Formula, Space group, System, Theory, Result
rutile F₂Mg, P4₂/mnm, "(110)-oriented surface, 16.4 Å thick film", PBEsol, IP 8.85 eV
Ti3Fe4Ga, P4/mmm, "(110) surface, 8.2 Å film", PBEsol, vacuum work function 4.59 eV